First-principles data

HfSSe$_{3}$Sn, nanosheet, both in-plane lattice constants changed by +1.5% by r2SCAN → CBM depth below vacuum 6.14 eV
ZrNiGeSi (Pmn21) by PBEsol → atomic volume 14.9 Å3/atom
Ge3Si5 (P3m1) by PBE0 (remark: doubtful: the step to a band edge, which was taken from another method's bands, may not hold here) → calculated minimum direct band gap 1.550 eV
Ta3WC4 (C2/m), +1.5% biaxial strain in the (001) plane by PBE → longest C bond length in the first coordination shell 2.267 angstrom, lattice strain perpendicular to the (001) planes -0.900 %